Calculated properties

[r2SCAN meta-GGA] monoclinic Ti2W2C3 (titanium tungsten carbide) [C2/m, #12]: volume per atom = 11.2 Å3/atom
[r2SCAN meta-GGA] La2Au6Si3 [P-62m]: volume per atom = 20.6 Å3/atom